With DFT-HSE06, we obtain for neutral v_Ta in Ta3W in R-3m (32-atom cell, W-rich) (remark: doubtful: it includes the strain energy of another functional's geometry) an E_form of 3.51 eV.